Calculated properties

Calculations on orthorhombic RbCsSbF5 [Amm2] (-0.8% biaxial strain in the (100) plane) with DFT-r2SCAN yield an energy difference ΔE with respect to the unstrained lattice of 0.245 meV atom⁻¹ and an average of the two in-plane principal stresses (tension taken as positive) of -0.245 GPa.
Calculations on trigonal Al3Ga3N2As4 [P3m1] with DFT-PBEsol (remark: without LO-TO splitting) yield a highest phonon wavenumber at q = 0 (without LO–TO splitting) of 676 1/cm.
Calculations on RuNiSn4 [R-3m] with DFT-HSE06 (remark: without LO-TO splitting) yield a highest phonon wavenumber at q = 0 (without LO–TO splitting) of 186 1/cm.
With DFT-HSE06, we obtain for orthorhombic NbTiO4 [Cmmm] (remark: doubtful: the run may have ended in a false, metastable or unconverged electronic or spin state) a lowest zone-centre optic mode frequency (negative when imaginary) of 71.46 1/cm.
Calculations on tetragonal Y4AsS3 [I4/mmm] with BEEF-vdW yield a volume per atom of 22.2 Å3/atom.
Calculations on AgAu3Al4 [I4mm] with EAM (force field) (remark: doubtful: it relaxed to a cell whose proportions differ from the given one's by over 8%) yield a maximum zone-centre phonon frequency ω_max of the modelled cell of 231.7 1/cm.
Calculations on rhombohedral Sc3BiTe6 [R3m] with DFT (LDA) (remark: doubtful: it includes the strain energy of another functional's geometry) yield a formation energy per atom of -0.94 eV/atom.
Calculations on tetragonal barium metaplumbate [I4/mcm] (+2% biaxial strain in the (100) plane) with DFT-PBEsol yield a lowest zone-centre optic mode frequency (negative when imaginary) of -66.75 1/cm.
With SCAN, we obtain for TaWSi2C4 [P3m1] a density of states within about 0.2 eV of the Fermi energy of 0.284 states/eV per atom.
With PET-OMat-S (machine-learned potential), we obtain for tetragonal Ga4BaSi3 [P4/mmm] a volume per atom of 21.0 Å3/atom.
With PET-OMat-S (machine-learned potential), we obtain for cubic InCu4Mn [F-43m] (+2% uniaxial strain along [110]) (remark: without LO-TO splitting) a highest phonon wavenumber at q = 0 (without LO–TO splitting) of 315 1/cm.
Calculations on rhombohedral indium monotelluride [R3m] (-4.5% biaxial strain in the (0001) plane) with rev-vdW-DF2 (remark: without LO-TO splitting) yield a highest phonon wavenumber at q = 0 (without LO–TO splitting) of 208 1/cm.
With DFT-HSE06, we obtain for orthorhombic AlSc3N4 [Cmmm] (-1% biaxial strain in the (001) plane) a theoretical minimum direct band gap of 1.236 eV.
With DFT-r2SCAN, we obtain for monoclinic Sn3Ca2O8 [C2/m] (+1% uniaxial strain along [010]) an a-axis length of 11.35 Å, a b lattice parameter of 6.413 Å, a c-axis length of 5.314 Å, a crystal density of 5.182 g/cc, a ⟨dNN⟩ of 2.098 Å and a min. Sn–1NN distance of 2.044 Å.
With EAM (force field), we obtain for trigonal TiW2Ta3 [P3m1] (remark: without LO-TO splitting) a highest phonon wavenumber at q = 0 (without LO–TO splitting) of 255 1/cm.
With DFT-PBEsol, we obtain for rhombohedral SnHf2N [R-3m] (on the lattice of Ti2SnN) a lowest zone-centre optic mode frequency (negative when imaginary) of 121.9 1/cm.
With WC, we obtain for Hf2SnNbO8 [Cmm2] (remark: doubtful: it includes the strain energy of another functional's geometry) a formation energy per atom of -2.86 eV/atom.
With r²SCAN+SOC, we obtain for orthorhombic Ni6CuNb [Cmmm] (at 4 GPa) a volume per atom of 11.2 Å3/atom.
With DFT-r2SCAN, we obtain for Ca2ZnSSe2 [Cmc21] a theoretical minimum direct band gap of 2.882 eV.
Calculations on wurtzite cadmium telluride with AM05 yield a lowest zone-centre optic mode frequency (negative when imaginary) of 30.81 1/cm.
Calculations on orthorhombic Ni2Sc2Si [Immm] (-1.5% biaxial strain in the (001) plane) with DFT-HSE06 yield a theoretical bandgap energy of 0.00 eV.
Calculations on tetragonal YMg6Sr [P4/mmm] (on the lattice of CaMg6Y) with DFT-r2SCAN yield a phonon contribution to the basal-plane electrical resistivity at 300 K of 20.61 μΩ·cm, a phonon resistivity ρph parallel to c at T = 300 K of 16.32 μΩ·cm, an e-ph coupling constant of 0.357 and a mean free path of electrons at 300 K of 7.235 nm.
Calculations on orthorhombic NiSc2As [Amm2] with SCAN+rVV10 yield a volume per atom of 17.4 Å3/atom.
Calculations on orthorhombic In4Cu2SbAsTe4 [C222] with r²SCAN+SOC yield a volume per atom of 30.9 Å3/atom.
Calculations on LaIr2B2N [I4/mmm] with DFT-PBEsol yield a volume per atom of 12.6 Å3/atom.
When ZnCu2SiTe4 (I-42m) is measured, the band gap is 1.47 eV (stannite, 300 K, direct). With DFT-HSE06, we obtain for stannite ZnCu2SiTe4 [I-42m] a theoretical bandgap energy of 1.11 eV.
Calculations on rhombohedral Zn2Mg3Se2Te3 [R3m] (+3% biaxial strain in the (10-10) plane) with DFT-PBEsol yield a lowest zone-centre optic mode frequency (negative when imaginary) of 26.59 1/cm.
With EAM (force field), we obtain for rhombohedral Al4Ag [R-3m] (-1% uniaxial strain along [11-20]) an energy difference ΔE with respect to the unstrained lattice of 0.451 meV atom⁻¹ and a uniaxial stress σ (positive in tension) of -0.893 GPa.
Calculations on rhombohedral CuCo3MnZr [R3m] with DFT (LDA) yield a density of states within about 0.4 eV of the Fermi energy of 1.214 states/eV per atom, a spin polarisation in the vicinity of the Fermi level of -11.56 % and a maximum spin magnetic moment on a single atom of 2.138 μ_B.
Calculations on trigonal Zn2KRbP2 [P-3m1] with DFT-PBEsol yield a volume per atom of 24.4 Å3/atom.
With DFT-r2SCAN, we obtain for orthorhombic ZnPd2Mg [Cmmm] a density of states within about 0.2 eV of the Fermi energy of 0.280 states/eV per atom, an average Fermi velocity of 8.468 10⁵ m/s, a ħω_p (directional average) of 6.989 eV and a ρ0λ averaged over transport directions of 11.57 10⁻¹⁶ Ω m².
With WC, we obtain for cubic magnesium oxide [Fm-3m] (+0.5% uniaxial strain along [111]) an energy difference ΔE with respect to the unstrained lattice of 0.246 meV atom⁻¹ and a uniaxial stress σ (positive in tension) of 1.677 GPa.